r2SCAN gives tetragonal SrAuZnGa2 intermetallic (#119) a reflectance at a wavelength of 450 nm of 50 %, a reflectance at a wavelength of 550 nm of 57 %, a reflectance at a wavelength of 633 nm of 58 % and a reflectance at a wavelength of 650 nm of 58 %.
r2SCAN gives Au2Zn2Bi (I4/mmm) a reflectance at a wavelength of 450 nm of 69 %, a reflectance at a wavelength of 550 nm of 69 %, a reflectance at a wavelength of 633 nm of 70 % and a reflectance at a wavelength of 650 nm of 70 %.